Simulation summary

Mo adatom on Mo(110), ε_biax = −3%; PBEsol (remark: not checked against measurements); activation energy for adatom hopping along the easiest direction: 0.595 eV
TiB in Pnma, r2SCAN structure, axes b < c < a; PBEsol + Boltzmann transport with a constant mean free path (remark: the same calculation in r2SCAN missed its lab check; so anisotropic that a polycrystal's value can lie far from the mean); ordinary low-field Hall coefficient RH for B ∥ a at 295 K (negative for electrons): 0.268 ×10⁻¹⁰ m³/C; low-field Hall coefficient R0 for H ∥ b at T = 295 K: 1.92 ×10⁻¹⁰ m³/C; low-field ordinary RH (295 K, H ∥ c): 0.417 ×10⁻¹⁰ m³/C; low-field ordinary Hall constant at 295 K, averaged over field directions (positive if hole-like): 0.870 ×10⁻¹⁰ m³/C
elementary step WO₂Br₂* + * → WOBr₂* + O* on W(110); harmonic transition-state theory on r²SCAN+rVV10//rev-vdW-DF2 (remark: the same calculation in rev-vdW-DF2 missed its lab check on barriers; the barrier may be far too high, as the path may not begin at the reactant's lowest pose; no saddle, as the path falls straight to the products; further bonds break past the saddle); log10 of the site-normalized backward rate constant in s⁻¹ at unit coverages, 300 °C: 5.7; log10 γ at 300 °C, γ = reaction probability per gas-surface collision: 0.0
gaseous Fe(CO)(NO)2, name: carbonyldinitrosyliron; ωB97X-D3(BJ); zero-point energy: 0.584 eV; harmonic frequency of the softest vibrational mode: 41 1/cm; highest harmonic vibrational frequency: 2196 1/cm
bare Cu2O(111), ordered monolayer of the thiol C8H18S (R-SH → RS* + H*, R = octyl, H* on a surface anion); optB88-vdW on rev-vdW-DF2 geometries (remark: this kind of calculation missed its lab check; a non-stoichiometric surface may be more stable; at one density or more, the molecules pull a cation off the surface, and may etch it; at one density or more, includes a rearrangement of the surface); energetically most favourable coverage on a per-molecule basis, of 3.23 and 4.84: 3.23 molecules/nm²
BN in F-43m, vacancy of B next to interstitial H, in its lowest form at each charge; HSE06 (remark: not checked against measurements); P_min (q = 0), lowest principal value of the elastic dipole tensor Pij (P > 0 for expansion): 3.9 eV; intermediate eigenvalue of the elastic dipole tensor in charge state 0 (positive for lattice expansion): 3.9 eV; largest eigenvalue of the defect force-dipole tensor at charge 0 (positive when the defect expands the lattice): 9.0 eV
thermal ALD of iridium from (1,3-butadiene)(cyclopentadienyl)iridium and N₂H₄ on Ir(111), doses: 10 Pa for 2 s then 100 Pa for 10 s, with 5 s purges; a mean-field microkinetic model on r²SCAN+rVV10//rev-vdW-DF2 (worse than guessing on published processes) (remark: this model missed its lab check; the model has no sink for the precursor's carbon, so any that stays limits growth; self-limited growth); net areal density of Ir atoms added per cycle at 300 °C: 1.5 atoms/nm²; net areal density of Ir atoms added per cycle at 400 °C: 2.0 atoms/nm²
a-In₂O₃, H atom (neighbours In at 1.88 Å (which has 4 O), In at 2.10 Å (5 O); nearest O at 2.70 and 2.72 Å) at an O vacancy holding two H (charge +2; as one H on metal and a hydroxyl; the missing O was bonded to 4 In; nearest metals In at 2.1 Å, In at 2.5 Å, In at 2.8 Å, In at 2.9 Å and In at 3.5 Å); HSE06 on r²SCAN geometries (remark: such values missed their lab check, which had only other elements; a learned potential made the glass); ²H quadrupolar coupling constant (C_Q): 0.034 MHz; EFG tensor asymmetry: 0.72
nickel monoaluminide (NiAl) in Pm3̄m, no. 221, randomly placed interstitial C atoms, 6.1 per 100 lattice sites, begun on the site that a learned potential chose; PBEsol (remark: the interstitials may not be on their most stable site; many interstitials left their starting site); smallest nearest-neighbour separation between carbon atoms: 2.87 Å; smallest separation between any carbon atom and its nearest aluminum neighbour: 1.90 Å; smallest separation between any carbon atom and its nearest nickel neighbour: 1.79 Å; smallest nearest-neighbour separation between aluminum atoms: 2.62 Å; smallest separation between any aluminum atom and its nearest nickel neighbour: 2.30 Å; smallest nearest-neighbour separation between nickel atoms: 2.36 Å
Lu-doped rutile TiO₂ with 2 Lu replacing Ti and 1 O vacancy per 12 formula units, lowest arrangement found, stress-free, space group Pm, the ideal rutile cell's axes a ≤ b, single domain at 0 K and fixed strain; r²SCAN+rVV10 with PBEsol's Born charges and ε∞ (remark: this method missed its lab check; the rutile cell can't hold a distortion that may lower it; the cell is polar, so this may be a frozen ferroelectric's response; undoped rutile TiO2 comes out much too soft); average static dielectric constant: 47.5; εa(0): 43.7; static permittivity εb: 43.7; c-axis static dielectric constant: 55.2
gas-phase reaction SiCl3(CH2CH2CH3) + Si(NH2)4 → Si(NH2)3(NHSiCl2(CH2CH2CH3)) + HCl, second reactant: a molecular model of an amino group; surface modeled: silicon nitride; ωB97X-D3(BJ); internuclear separation of the reacting Si–Cl bond in the first reactant: 2.04 Å; Mayer bond order of the reacting Si-Cl bond in the first reactant: 1.20; Hirshfeld partial charge on the Si atom of the first reactant: 0.36 e; d(H–N) of the reacting bond in the second reactant: 1.01 Å; H–N Mayer bond order in the second reactant (reacting bond): 0.95
C2H4 adsorbed on hydroxylated hexagonal La2O3(0001), with 10.0 OH per nm², coverage 0.83 per nm², intact; r²SCAN+rVV10 (remark: one of several forms of this termination; the surface is metastable, as it has a lower form); adsorbate charge state from Bader charge analysis (net charge, electron gain negative): -0.01 e; ΔE_vac on adsorption: 0.02 eV
near-interfacial V_O in an amorphous HfO₂/In₃GaZn₂O₈ bilayer, both layers amorphous, 2.0 Å into the amorphous HfO2 from interface 1, total charge 0, reaction: the O vacancy + H2 → 2 H on its cations; r2SCAN (remark: one path at one site in one model; the products have a lower arrangement; only H's modes are counted; not checked against measurements); change in forward barrier height due to zero-point energy, for hydrogen: -0.213 eV; ΔZPE of the forward barrier for D: -0.151 eV; ZPVE correction to the reverse reaction barrier with H: -0.192 eV; zero-point vibrational energy correction to the reverse activation barrier, deuterium isotope: -0.136 eV; ΔZPE of reaction for H: -0.021 eV; reaction ZPE change, products minus reactants, with D: -0.015 eV
methylated a-SiO₂ (SiOCH model) with 2.8 Si-CH₃ and 1.4 OH per nm², acetic acid adsorbed, 1.45 nm² cell; HSE06-D3(BJ)//r²SCAN+rVV10 (remark: not checked against measurements; a lower, reacted state exists; one patch of a glass that a learned potential made; the slab may have a lower form); non-dissociative adsorption energy (negative if bound): -0.86 eV
β-Si₃N₄(0001) with a mixed termination of 6.0 OH nm⁻² and 6.0 NH nm⁻², etch step (*N)2(*NH)Si(OH) + HF(g) → (*N)2SiF(OH)···*NH2 (HF adding across the Si-N back bond (to *NH)), 1.50 nm² cell; transition-state theory on HSE06-D3(BJ)//r²SCAN+rVV10 (remark: r2SCAN+rVV10 missed its lab check on barriers; the surface is metastable, as it has a lower form); log10 of the reaction rate per free site in s⁻¹ from the gas phase at 1 Torr and 25 °C: -11.0; log10 of the reaction rate per free site in s⁻¹ from the gas phase at 1 Torr and 250 °C: -5.3; log10 of the reaction rate per free site in s⁻¹ from the gas phase at 1 Torr and 600 °C: -2.2; log10 of the forward rate constant (s⁻¹) at 25 °C, starting from the adsorbed reactant: -9.1; log10 of the forward rate constant (s⁻¹) at 250 °C, starting from the adsorbed reactant: 0.1; log10 of the forward rate constant (s⁻¹) at 600 °C, starting from the adsorbed reactant: 5.0
amorphous InGaZnO4, O atom (of a hydroxyl; neighbours Zn at 1.93 Å (which has 4 O), In at 2.25 Å (5 O), In at 2.33 Å (4 O); H at 0.973 Å; 0.97 Å from the defect) at interstitial H (charge -1; as a hydroxyl; nearest metals Zn at 2.4 Å, Ga at 2.6 Å, In at 2.6 Å, In at 2.9 Å and Zn at 3.2 Å); HSE06 on r²SCAN geometries (remark: such values missed their lab check; a learned potential made the glass; it may ionize in a larger cell; metals trap two of the electrons, and in HSE06 such forms are almost never as stable as charge +1; includes a lasting rearrangement of the glass); nuclear quadrupole coupling constant C_Q of ¹⁷O: -6.00 MHz; EFG tensor asymmetry: 0.51
silicon nitride wet-etch step in which aqueous F⁻ with NH₄⁺ breaks the Si-N bond of the model cluster Si(NHSiH₃)₃-NH₂, 3 further explicit waters, etchant at 1 mol/L, its parts already together, associative path; LC-ωPBE-D3(BJ)/SMD//B3LYP-D4 (remark: this method missed its lab check); relative Gibbs energy of the pre-reactive complex (25 °C, separated reactants as zero): 30.6 kJ mol⁻¹; ΔG‡(TS1) vs. separated reactants (Si–F formation, 25 °C): 48.1 kJ mol⁻¹; free energy ΔG of the reaction intermediate referenced to infinitely separated reactants (adduct, 25 °C): -6.1 kJ mol⁻¹; relative free energy of TS2 at 25 °C (Si-N cleavage, separated reactants taken as zero): 18.5 kJ mol⁻¹; product-complex free energy at 25 °C, referenced to the free reactants: -13.1 kJ mol⁻¹
isolated neutral Al–Pd diatomic system, lowest electronic state found, relative to the separate atoms; scalar-relativistic r²SCAN (remark: not checked against measurements); interaction energy at a separation of 1.8 Å: -1.547 eV; interaction energy at a separation of 2 Å: -2.961 eV
wurtzite GaN co-doped with Ca (25% of cation sites) and Ti (25% of cation sites), stress-free, one quasi-random Ga24Ca12Ti12N48 cell; r2SCAN (remark: the same calculation in HSE06 missed its lab check); computed band-gap energy (counting any defect levels): 1.8 eV
MoSi₂(001)/Pca2_1-Hf₀.₅Zr₀.₅O₂(001)/MoSi₂(001) junction in short circuit with Si termination of both electrodes, 8 cation planes thick, ordered alloy, tetragonal MoSi2 strained to fit the film, abrupt single-domain model, polarization counted from cubic fluorite, planes counted from the interface that the polarization points away from; r²SCAN+rVV10 (remark: not checked against measurements); electronic density of states D(EF) in cation layer 7: 0.0087 per eV per cation; electronic density of states D(EF) in cation layer 8: 0.11 per eV per cation
surface reaction SiCl₂I* → SiCl₂* + I* on the Si-terminated MnP-type RhSi(011) surface (axes b < a < c); r²SCAN+rVV10//rev-vdW-DF2 (remark: not checked against measurements); ΔrE for separately adsorbed species: -0.57 eV
water-solvated [Ni(HO₂)₂(H₂O)₄] complex, octahedral, triplet, ligand bound by 2 O, protonated at O ×2; ligand, in any protonation state: peroxide; ωB97M-V/SMD//B3LYP-D4 with no outer waters; Wiberg bond index (WBI) for Ni–O(ligand): 0.24; Ni–Ow Wiberg bond index (min): 0.14; greatest Ni–Ow Wiberg index among the water ligands: 0.15
Si₄O₅N₂ (amorphous), one CO molecule; rev-vdW-DF2 on r²SCAN+rVV10 geometries (remark: not checked against measurements; a learned potential made the glass; for the intact gas, which may also react with the glass; in some cells a lower site may be missing); median migration energy Em of 5 model cells (deepest site to the peak of the lowest-barrier path across the glass): 1.85 eV
gas-phase reaction LaEtCl2 → LaCl2 + Et; a collision-limit estimate on ωB97M(2)//PBE0-D3(BJ) (remark: not checked against measurements); upper limit of log10 k∞ (k∞ in s⁻¹) at 200 °C: -10.7; upper limit of log10 k∞ (k∞ in s⁻¹) at 300 °C: -5.5; upper limit of log10 k∞ (k∞ in s⁻¹) at 400 °C: -1.8
gas-phase dissociation SiH2(OMe2) → SiH(OMe2) + H; r²SCAN-D4//ωB97X-D3(BJ) (remark: not checked against measurements); bond strength (BDE, 0 K): 3.17 eV
near-interfacial Si DB (three back bonds to C) with added H in a stack of Al₂O₃ on (0001)-face 4H-SiC, 0.9 Å into the 4H-SiC from interface 1, the Si face, (0001), of 4H-SiC against Al2O3; HSE06 (remark: one site in one model; a lower structure may be missing; this method missed its lab check); hydrogen binding energy (positive when bound, relative to the free atom) for a charge-conserving reaction at q = 0: 3.74 eV; E_bind relative to an isolated H atom (Fermi energy at the 4H-SiC VBM, positive for exothermic binding): 2.08 eV; energy released on binding a free H atom with the Fermi level in the middle of the 4H-SiC band gap: 3.65 eV; energy released on binding a free H atom with the Fermi level at the bottom of the 4H-SiC conduction band: 3.12 eV
near-interfacial V_O in an amorphous SiO₂/InGaZnO₄ bilayer, both layers amorphous, 2.2 Å into the amorphous InGaZnO4 from interface 2, at a site bonded to 1 Ga + 2 Zn; HSE06 (remark: one site in one model); total spin magnetic moment (q = 0): 0.00 μB; shortest Zn–Zn internuclear distance across the vacancy with defect charge q = 0: 2.59 Å
amorphous In-Ga-Zn-O (In:Ga:Zn = 3:1:2), In atom (bonded to 6 O at 2.11 to 2.32 Å), defect-free, quenched sample 5; r2SCAN (remark: such values missed their lab check, which had only other elements; a learned potential made the glass); C_Q(¹¹⁵In): 123 MHz; EFG tensor asymmetry: 0.48
magnesium oxide (MgO), C_O defect, in its lowest form at each charge; DD-r²SCAN (remark: not checked against measurements); one third of the trace of the isotropic elastic dipole tensor, Tr(P)/3, in the -2 charge state with the Fermi energy at the valence-band edge (positive if the defect expands the lattice): 17.5 eV
the intermediate in the aqueous cleavage of the Hf-O bond of Hf(OH)3-OAl(OH)2(H2O) (a cluster model of doped or mixed HfO2) by HF with H3O⁺, 3 further explicit waters, etchant at 1 mol/L, its parts already together, a path on which the metal first binds the new group; at this point: with the bond whole and a new group other than water on the metal; B3LYP-D4/C-PCM; length of the Hf–O bond to the leaving group: 2.183 Å; Hf-F bond length (entering group): 1.981 Å; angle of the new bond relative to the bond to the leaving group: 85 degrees
polar Pca2₁ phase of Hf₀.₅Zr₀.₅O₂ with 3.12 cat.% Sc and 3.12 cat.% Ta, stress-free, one quasi-random Hf15Zr15ScTaO64 cell; r2SCAN (remark: not checked against measurements); unit-cell edge length a: 5.262 Å; b: 5.044 Å; c lattice parameter: 5.074 Å
H₂O₂ + Si₂H₆ → H₂O + SiH₃(OSiH₃) (in water), undissociated molecules at 1 mol/L in pure water, no explicit solvent; PBE0-D3(BJ)/SMD//B3LYP-D4 (remark: checked against only a few measurements); free-energy change ΔG from reactants to products at 25 °C: -475.6 kJ mol⁻¹